First-principles data

K₄NaIn₂SbTe₄S₄ (P4̄2m)
functional: r²SCAN+rVV10
mass density: 3.95 g cm⁻³
energy relative to competing phases: 70 meV/atom
cohesive energy: 3.12 eV per atom

TlCa₅Co₂(SeO₃)₈ (C2)
functional: r²SCAN+U
mass density: 3.86 g cm⁻³
energy relative to competing phases: 15 meV/atom